Calculated properties

Q: What does r²SCAN give for a neutral Ge-on-Rh antisite in tetragonal SrRhIrGe<sub>2</sub> (I-4m2) (25-atom cell, from the pure elements)?
A: The E<sub>f</sub> is 2.84 eV.

Q: What does BEEF-vdW give for the (110) surface of SrMg2Au (Cmcm) (12.3 Å film)?
A: The DOS within ~0.2 eV of E<sub>F</sub> is 0.728 states/eV per atom.